First-principles data

Formula	Space group	Theory	Formation energy [eV atom⁻¹]
CsNa3S2	C2/m	PBEsol+D3(BJ)	-1.23
vanadium cobalt silicide (VCoSi)	F-43m	PET-OMat-S (machine-learned potential)	-0.54